* rhombohedral ScF3 [#167]: rev-vdW-DF2 (remark: has imaginary modes) energy of a Pm-3m polymorph relative to this structure 0.002 eV per atom